Computed values

crystal & symmetry & system & functional & work function [eV] \\
\hline
tetragonal TiNi₈ & I4/mmm, No. 139 & (101) facet, 12.7 Å film & PBEsol & 4.85 \\